Simulation summary

Calculations on a Ge dangling bond (backed by two Ge and one Si) near the interface of SiO2 on relaxed Si0.25Ge0.75(001) (0.5 Å into the Si0.25Ge0.75 from interface 2) with TASK (remark: one site in one model; one charge is only metastable; the same calculation in HSE06 failed its lab check on Si and SiC) yield a transition level above valence band of Si0.25Ge0.75 (+1/0) of -0.70 eV.